Computed values

Compound & Symmetry & System & Functional & Volume [Å³ per atom] \\
\hline
monoclinic CoFeB$_2$ & P2$_1$/m & +1% uniaxial strain along [100] & PET-OMat-S (machine-learned potential) & 7.9 \\
monoclinic GaIn$_3$Se$_4$ & Pm & - & PET-OMat-S+D3(BJ) (machine-learned potential) & 28.1 \\
Ga4TeSe2S & P3m1 & P3m1 order with 25% unlike pairs & PET-OMAD-S+D3(BJ) (machine-learned potential) & 23.5 \\
trigonal Ga$_2$In$_2$N$_3$As & P3m1 & at 4 GPa & GFN1-xTB (tight binding) & 15.6 \\